Li2OsCl6 in R-3, #148 was studied in r²SCAN+D3(BJ), where its spin polarization ratio near the Fermi energy equals -99.38 % and its maximum local spin moment equals 1.313 Bohr magnetons.

Within rVV10, a freestanding sheet of WV3Se8 in Cm, #8 (thickness of 2 layers) (remark: doubtful) is found to have a spin polarization ratio near the Fermi energy of 7.95 %.

Within DFT (PBEsol), a neutral Mg vacancy in MgCe2Si2 in P4/mbm (30-atom cell) (remark: doubtful: the average over energy may be far from the value at the Fermi level itself, and can even change the other way) is found to have a spin polarization ratio near the Fermi energy of 38.60 %.

Within DFT (PBEsol), a Si_Al center (site 3 of 4) in NiCu3Al2 in P3m1, #156 (x_Si = 6.25%) is found to have a spin polarization ratio near the Fermi energy of -9.09 % and a maximum local spin moment of 0.275 Bohr magnetons.

Within HISS, the (110) surface of Fe5Co3PdNi in P4mm (7.6 Å film) (remark: doubtful) is found to have a spin polarization ratio near the Fermi energy of -2.17 %.

Within r2SCAN meta-GGA, vanadium incorporated on the Nb sublattice (6-fold site) in CaNb3O6 in Immm, #71 (on 1 of 12 sublattice sites) (remark: doubtful) is found to have a spin polarization ratio near the Fermi energy of 37.98 % and a M_tot per cell of 3.917 Bohr magnetons.

VSe5 in Cmcm was studied in MS-B86bl, where its spin polarization ratio near the Fermi energy equals 43.32 % and its maximum local spin moment equals 1.262 Bohr magnetons.

A neutral Vac_Sr center (site 2 of 2) in Sr4MoVO8 in Cmmm, #65 (supercell size: 28 atoms) was studied in r2SCAN meta-GGA (remark: doubtful), where its spin polarization ratio near the Fermi energy equals 54.62 % and its M_tot per cell equals 3.272 Bohr magnetons.

Within HSEsol, the (11-20) surface of EuCdPb in P63mc (10.0 Å film) is found to have a spin polarization ratio near the Fermi energy of 56.08 % and a maximum local spin moment of 7.001 Bohr magnetons.

Cu substituting for Fe in Sr2FeNiO6 in Fm-3m (1 in 4) was studied in r2SCAN meta-GGA (remark: doubtful), where its spin polarization ratio near the Fermi energy equals -18.74 % and its M_tot per cell equals 13.12 Bohr magnetons.

Ce2O2S in P-3m1, #164 was studied in DFT (PBEsol) (remark: doubtful: the average over energy may be far from the value at the Fermi level itself, and can even change the other way), where its spin polarization ratio near the Fermi energy equals 84.27 %.

Within r2SCAN meta-GGA, Sr2TiRuO6 in Fm-3m, #225 is found to have a spin polarization ratio near the Fermi energy of -96.92 %, an isotropic shear modulus μ (Hill approximation) of 103.8 GPa, a Hill Young's modulus EH of 263.9 GPa, a second-order elastic constant C11 of 352.7 GPa, a second-order elastic constant C12 of 112.8 GPa and a second-order elastic constant C44 of 94.14 GPa.

A neutral V_Ni center in Rh7Ni in Fm-3m, #225 (supercell size: 32 atoms) was studied in DFT-LDA (remark: doubtful: the smearing may have much effect on the result), where its spin polarization ratio near the Fermi energy equals -0.76 %, its M_tot per cell equals 1.857 Bohr magnetons and its maximum local spin moment equals 0.242 Bohr magnetons.

The (11-20) surface plane of RuNi2Cu in R3m, #160 (d_slab = 3.8 Å) was studied in r2SCAN meta-GGA, where its spin polarization ratio near the Fermi energy equals -33.81 % and its maximum local spin moment equals 1.512 Bohr magnetons.

Within DFT (PBEsol), MnNi3 in I4/mmm, #139 (remark: not the ground state; doubtful) is found to have a spin polarization ratio near the Fermi energy of 7.05 %.

Within r2SCAN meta-GGA, VMo2Mn3 in P4/mmm, #123 (remark: doubtful) is found to have a spin polarization ratio near the Fermi energy of 34.73 % and a maximum local spin moment of 2.809 Bohr magnetons.

Ge substituting for C (next to 6 Cr) in TaCrGaC in P-3m1 (1 in 8) was studied in r2SCAN meta-GGA, where its spin polarization ratio near the Fermi energy equals 31.57 %, its M_tot per cell equals 16.14 Bohr magnetons and its maximum local spin moment equals 2.463 Bohr magnetons.

cubic BaFeO3 was studied in r2SCAN meta-GGA (remark: doubtful), where its spin polarization ratio near the Fermi energy equals 36.34 %.

Within DFT-LDA, the (0001) surface plane of V3Se4 in P63/m, #176 (d_slab = 8.3 Å) (remark: doubtful: the result may owe much to the strain of another method's geometry) is found to have a spin polarization ratio near the Fermi energy of 63.33 % and a maximum local spin moment of 2.125 Bohr magnetons.

Within DFT (PBEsol), the (100) surface plane of Mn2Hg5 in P4/mbm, #127 (d_slab = 4.9 Å) (remark: doubtful) is found to have a spin polarization ratio near the Fermi energy of -35.30 %.

The (10-10) surface plane of Fe2Co3Ga in P-3m1, #164 (d_slab = 6.9 Å) was studied in DFT-LDA (remark: doubtful), where its spin polarization ratio near the Fermi energy equals -43.82 %.

Within r2SCAN meta-GGA, Ca5Ir3S4O8 in Amm2 is found to have a spin polarization ratio near the Fermi energy of -14.01 %.

Within DFT (PBEsol), the (10-11) surface plane of Fe2CoNi2 in R-3m, #166 (d_slab = 8.5 Å) is found to have a spin polarization ratio near the Fermi energy of -62.26 % and a maximum local spin moment of 2.843 Bohr magnetons.

Within r2SCAN meta-GGA, the (110) surface plane of zircon-type GdCrO4 (d_slab = 10.1 Å) is found to have a spin polarization ratio near the Fermi energy of 100 % and a maximum local spin moment of 6.765 Bohr magnetons.